With DFT (r2SCAN), we obtain for YAlO3 (space group P63cm, hexagonal) an E_f of -3.54 eV atom⁻¹. As measured, YAlO3 (perovskite, Pnma) has a formation enthalpy of -1813.4 kJ/mol (298 K).
Calculations on RhBO3 (space group R-3c, rhombohedral) with r²SCAN, quasi-harmonic to first order yield a c-axis CTE at 300 K (r2SCAN) of 11.2 ppm/°C.
With DFT (r2SCAN), we obtain for ScGaNb2O8 (space group Cm, monoclinic) a calculated bandgap energy of 3.83 eV.
Calculations on InGa3As4 (space group P-43m) with DFT (r2SCAN) yield a magnetization M of 0.00 Bohr magnetons per atom.
With DFT (r2SCAN), we obtain for a Sc6O5N(01-14) slab (space group P-3m1, trigonal) a work function Φ of 2.19 eV.
With r²SCAN+rVV10, we obtain for a ZnIn2GeN4(110) slab (space group Pc, monoclinic) (remark: may be polar) a surface formation energy of 1.77 J m-2.
Calculations on MgMnV(BO3)2 (space group Pnn2, orthorhombic) with DFT (r2SCAN) yield a formation energy with respect to competing phases of 50 meV per atom.
Calculations on Cu3Au3Nb2Se8 (space group R3m, rhombohedral) (temperature: 300) with Boltzmann equation in r²SCAN yield an isotropic average of the lattice thermal conductivity tensor at 300 K (Boltzmann transport, r2SCAN meta-GGA) of 0.53 W m⁻¹ K⁻¹, a κ_lat along the lowest-conductivity axis (T = 300 K, BTE, r²SCAN) of 0.50 W m⁻¹ K⁻¹, a lattice thermal conductivity anisotropy ratio κ_max/κ_min at 300 K (BTE, r2SCAN) of 1.19, an average phonon linewidth-to-frequency ratio at 300 K from the Boltzmann transport equation with r2SCAN of 4.27 % and a relative coherence contribution to the lattice thermal conductivity at 300 K (BTE, r2SCAN) of 15.68 %.